Simulation summary

* Na2Te2AsPO10 (space group No. 1): HSE06 energy of mixing from NaTePO5 and NaTeAsO5 in the P-1 structure 4.401 meV/atom